First-principles data

When hole-type charge carriers in orthorhombic Li2Ga2GeS6 (Fdd2) is calculated with HSE06 with spin–orbit coupling, the highest power factor normalised by the relaxation time at 300 K with a Seebeck coefficient of magnitude no less than 100 microvolts per K is 5.6 ×10¹⁰ W/(m K² s).